Formula & System & Functional & Remark & Isotropic component of the aluminum-27 hyperfine interaction [MHz] & ²⁷Al anisotropic hyperfine constant b (A∥ = a + 2b) [MHz] \\
\hline
Al1 N1 & pair made of N-site O and N-site S, charge +1, spin 1/2, about C1 symmetry, nucleus: Al with 3 N at 1.88 to 1.91 Å and 1 O at 2.04 Å, 2.69 Å from the atom with the most spin & PBEsol on HSE06 geometries & this charge is never the stable one; the isotropic part lacks core polarization & 123 & 14.4 \\